Simulation summary

WC run on hexagonal Li3Sb in P63/mmc, Pb substituting for Li (9-fold site), 1 in 18 finished: substitution energy = 1.8 eV
rVV10 run on W₄SSe₇ in Pm, no. 6, neutral selenium vacancy (VSe) (site 3 of 7), 24-atom cell finished: theoretical largest eigenvalue gap in the neighborhood of the Fermi level = 0.381 eV, theoretical energy separation between the highest filled and lowest empty states = 0.381 eV
PBE run on Al₂Ga₃InN₆ in P3m1, no. 156, neutral nitrogen self-interstitial (Nᵢ), 36-atom cell finished: net μ_spin per cell = 1 μ_B, largest atomic spin magnetic moment = 0.409 μ_B
HSE06@PBE run on ZnHgS₂(11-20) surface in P3m1, no. 156, 7.9 Å film finished: theoretical smallest valence-to-conduction band gap at the same k-point = 2.511 eV
PBEsol run on Au₃CoTh₂ in P-6m2, no. 187 finished: E_f = -0.5 eV per atom
PBE run on MoWSb₂(11-20) surface in P-6m2, no. 187, 7.1 Å film finished: theoretical E_gap = 0.0 eV
rev-vdW-DF2 run on CuAgAs₂Te₂ in Pmn2₁, no. 31 (remark: doubtful: it includes the strain energy of another functional's geometry) finished: E_f = 0.0 eV per atom
PBE run on ZnNiMn₂(110) surface in P4/mmm, no. 123, 6.2 Å film finished: net magnetization = 2.0 μB per atom
PBE run on hcp rhodium in P6₃/mmc, no. 194, neutral hydrogen interstitial (Hᵢ), 36-atom cell, from the pure elements finished: formation energy E_f = 0.3 eV
HSE06@PBE run on Al₄P₂AsSb in Cm, no. 8 finished: theoretical E_gap = 1.4 eV
PBEsol run on SnRbCsI₆ in F-43m, no. 216 (remark: doubtful: the run may have ended in a false, metastable or unconverged electronic or spin state) finished: G_Hill = 3.01 GPa, VRH-averaged elastic modulus E = 8.34 GPa, VRH Poisson's ratio = 0.384
LDA run on NiPtFe₂(110) surface in Pmmm, no. 47, 4.2 Å film finished: electronic density of states near the Fermi level (within about 0.2 eV) = 1.223 states/eV per atom, spin polarization near the Fermi level = -65.01 %, largest atomic spin magnetic moment = 2.919 μ_B